[r²SCAN] Ta3Co3Rh2 in #38: average distance from Co to its 12 nearest neighbors = 2.700 Å
[PET-OMat-S (machine-learned potential)] BeZn5O6 in #157: mean phonon thermal conductivity κph at a temperature of 300 K = 18.11 W/mK, in-plane (⊥ c) lattice thermal conductivity at room temperature = 17.32 W/mK, phonon thermal conductivity along the c-axis at room temperature = 19.69 W/mK, direction-averaged lattice contribution to the thermal conductivity at room temperature with every element isotopically pure = 19.30 W/mK